First-principles data

Calculations on Hf$_{2}$Nb$_{2}$C$_{2}$PN (I4/mmm) with DFT (PBEsol) yield a heat of formation of -0.86 eV/atom. Calculations on Zn$_{2}$TiSnO$_{6}$ (R3) with MACE-MPA-0 (machine-learned potential) yield a heat of formation of -2.07 eV/atom. Calculations on In$_{3}$PAs$_{2}$ (P3m1) with r2SCAN meta-GGA (remark: doubtful: it includes the strain energy of another functional's geometry) yield a heat of formation of -0.38 eV/atom. Calculations on α-quartz-type GaAsO4 (P3121) with SevenNet-0+D3(BJ) (machine-learned potential) yield a heat of formation of -1.54 eV/atom. In the lab, it shows a formation enthalpy of -240.6 kcal/mol (298 K). With MS2, we obtain for Hf$_{12}$CoAgBi$_{4}$ (P$\bar{6}$2m) (remark: doubtful: it includes the strain energy of another functional's geometry) a heat of formation of -0.23 eV/atom. With DFT (PBEsol), we obtain for Be$_{3}$La$_{2}$As$_{2}$P$_{2}$ (Amm2) (remark: doubtful: it includes the strain energy of another functional's geometry) a heat of formation of -0.53 eV/atom. Calculations on In$_{2}$GaP$_{3}$ (Cmc2$_{1}$) with PET-OMat-S (machine-learned potential) yield a heat of formation of -0.29 eV/atom. Calculations on WMoO$_{6}$ (Pm) with r2SCAN meta-GGA (remark: doubtful: it includes the strain energy of another functional's geometry) yield a heat of formation of -2.14 eV/atom. Calculations on Ge3ZnO4 (Pmm2) with SevenNet-0 (machine-learned potential) (remark: doubtful: it includes the strain energy of another functional's geometry) yield a heat of formation of -1.15 eV/atom. Calculations on Pt$_{3}$Ge$_{2}$ (Cmcm) with MACE-MPA-0 (machine-learned potential) yield a heat of formation of -0.44 eV/atom. Calculations on SiO$_{2}$ (silica) (R32) with MACE-MPA-0 (machine-learned potential) yield a heat of formation of -2.95 eV/atom. Experiment gives SiO2 (alpha, P3121) a formation enthalpy of -910.94 kJ/mol (298 K). With r2SCAN+rVV10, we obtain for CuNi$_{2}$I$_{6}$ (C2/m) (remark: not the ground state; doubtful: it includes the strain energy of another functional's geometry) a heat of formation of -0.51 eV/atom. Calculations on Ni$_{3}$Ga$_{4}$ (C2/m) with DFT (PBE) (remark: doubtful: it includes the strain energy of another functional's geometry) yield a heat of formation of -0.27 eV/atom. Calculations on a free-standing 2D crystal of Sb$_{2}$STe$_{2}$ (C2/m) (1L) with PBE+D3(BJ) yield a heat of formation of -0.09 eV/atom. Calculations on Rb4Al3GaO8 (P-4m2) with DFT (PBE) (remark: doubtful: it includes the strain energy of another functional's geometry) yield a heat of formation of -2.32 eV/atom. Calculations on cubic sodium selenoantimonate with r2SCAN+D4 (remark: doubtful: it includes the strain energy of another functional's geometry) yield a heat of formation of -0.87 eV/atom. With PBE+D3(BJ), we obtain for Ta$_{2}$Te$_{3}$S (P3m1) a heat of formation of -0.49 eV/atom. Calculations on Cd$_{5}$ZnO$_{6}$ (C2/m) with r2SCAN+D3(BJ) (remark: doubtful: it includes the strain energy of another functional's geometry) yield a heat of formation of -1.30 eV/atom. With DFT-LDA, we obtain for CdZn$_{5}$O$_{6}$ (R3) (remark: doubtful: it includes the strain energy of another functional's geometry) a heat of formation of -1.59 eV/atom. With vdW-DF-C09, we obtain for CdSnP2 (R3m) (remark: doubtful: it includes the strain energy of another functional's geometry) a heat of formation of 0.03 eV/atom. Measurements on CdSnP2 (I-42d) find a formation enthalpy of -0.233 eV/atom. Calculations on Ga$_{3}$ScAl$_{2}$N$_{6}$ (P31m) with DFT-LDA (remark: doubtful: it includes the strain energy of another functional's geometry) yield a heat of formation of -1.26 eV/atom. Calculations on a sheet of Ga2SeS (R3m) (1 layer) with PBEsol+D3(BJ) (remark: doubtful: it includes the strain energy of another functional's geometry) yield a heat of formation of -0.52 eV/atom. Calculations on VCoSi (Pnma) with MACE-MPA-0 (machine-learned potential) yield a heat of formation of -0.59 eV/atom. Calculations on LaY$_{3}$Al$_{4}$O$_{12}$ (Im$\bar{3}$m) with DFT (PBE) (remark: doubtful: it includes the strain energy of another functional's geometry) yield a heat of formation of -3.22 eV/atom.